With r2SCAN+rVV10, we obtain for SiCl4 adsorbed on bare amorphous InGaZnO4 (coverage 0.86 per nm², intact) (remark: one small patch, and a learned potential made the glass; at best metastable, as a reacted form is lower in r2SCAN+rVV10) a shortest Cl(adsorbate)-Zn(surface) bond length of 2.35 Å, a shortest Si(adsorbate)-O(surface) bond length of 1.74 Å and a largest change in Si-Cl bond length on adsorption of 0.256 Å.
With r2SCAN+rVV10, we obtain for TiCl4 adsorbed on bare wurtzite ZnO(10-10) (coverage 0.75 per nm², intact) (remark: at best metastable, as a reacted form is lower in r2SCAN+rVV10) a shortest Cl(adsorbate)-Zn(surface) bond length of 2.29 Å, a shortest Ti(adsorbate)-O(surface) bond length of 1.87 Å and a largest change in Ti-Cl bond length on adsorption of 0.346 Å.